Calculated properties

We ran HISS on a P substitutional on Hf (P_Hf) in monoclinic hafnium oxide (P2₁/c) (net spin 1 μB at charge 0 and 0 μB at charge -1) (remark: one charge is never the lowest (negative U); the host also self-traps holes; such values missed their lab check) and found that its vertical optical emission energy, defect to valence band, charge -1 before capture is 1.91 eV and its Franck-Condon photoionization energy for hole release from charge 0 is 4.82 eV.

We ran r2SCAN on a Si-on-N antisite defect (Si_N) in beta-silicon nitride (on the N site with 3 Si neighbours at a mean 1.73 Å, net spin 1 μB at charge +2 and 0 μB at charge +1) (remark: one charge would lose its carrier to a band; such energies were too low in their lab check) and found that its vertical luminescence energy for conduction-band electron capture, initial defect charge +2 is 4.47 eV and its Franck-Condon photoionization energy for hole release from charge +2 is 0.51 eV.

We ran r2SCAN on Pd on Si's site in alpha-quartz SiO2 (P3221) (net spin 2 μB at charge 0 and 1 μB at charge -1, in a metastable form at charge -1) (remark: the spin is unsure; a lower state was found; such energies were too low in their lab check) and found that its vertical luminescence energy for conduction-band electron capture, initial defect charge 0 is 3.14 eV, its vertical absorption energy for exciting an electron from the defect at charge -1 to the conduction band is 5.23 eV, its vertical optical emission energy, defect to valence band, charge -1 before capture is 1.37 eV and its Franck-Condon photoionization energy for hole release from charge 0 is 3.46 eV.

When interstitial W in wurtzite GaN (P63mc) (net spin 1 μB at charge +3 and 2 μB at charge +2, in a metastable form at charge +2) is calculated with HISS (remark: such values missed their lab check), the vertical luminescence energy for conduction-band electron capture, initial defect charge +3 is 0.98 eV, the vertical absorption energy for exciting an electron from the defect at charge +2 to the conduction band is 2.53 eV, the vertical optical emission energy, defect to valence band, charge +2 before capture is 1.52 eV and the Franck-Condon photoionization energy for hole release from charge +3 is 3.08 eV.

When a Be substitutional on C (Be_C) in 4H-silicon carbide (P6₃mc) (on the quasi-cubic site of C, net spin 0 μB at charge +4 and 1 μB at charge +3) is calculated with DD-r²SCAN (remark: it has rearranged away from the named sites; an unsure charge correction; such values missed their lab check), the vertical luminescence energy for conduction-band electron capture, initial defect charge +4 is 2.17 eV, the vertical absorption energy for exciting an electron from the defect at charge +3 to the conduction band is 3.25 eV, the vertical optical emission energy, defect to valence band, charge +3 before capture is 0.25 eV and the Franck-Condon photoionization energy for hole release from charge +4 is 1.34 eV.

We ran DD-r²SCAN on Au on Si's site next to Te on Si's site in diamond cubic Si (Fd-3m) (net spin 1 μB at charge 0 and 0 μB at charge -1) (remark: such values missed their lab check) and found that its vertical luminescence energy for conduction-band electron capture, initial defect charge 0 is 0.10 eV, its vertical absorption energy for exciting an electron from the defect at charge -1 to the conduction band is 0.37 eV, its vertical optical emission energy, defect to valence band, charge -1 before capture is 0.77 eV and its Franck-Condon photoionization energy for hole release from charge 0 is 1.05 eV.

When a S substitutional on O (S_O) in monoclinic zirconia (on the O site with 3 Zr neighbours at a mean 2.09 Å, net spin 0 μB at charge 0 and 1 μB at charge -1) is calculated with HSE06 (remark: the host also self-traps holes; such energies were too low in their lab check), the vertical optical emission energy, defect to valence band, charge -1 before capture is 4.30 eV.

When a substitutional Cu dopant (Cu_Ge) in Ge (germanium) (net spin 1 μB at charge 0 and 2 μB at charge -1) is calculated with r2SCAN (remark: the spin is unsure; depends on the cell's size; such energies were too low in their lab check), the vertical luminescence energy for conduction-band electron capture, initial defect charge 0 is 0.33 eV, the vertical absorption energy for exciting an electron from the defect at charge -1 to the conduction band is 0.35 eV, the vertical optical emission energy, defect to valence band, charge -1 before capture is 0.09 eV and the Franck-Condon photoionization energy for hole release from charge 0 is 0.12 eV.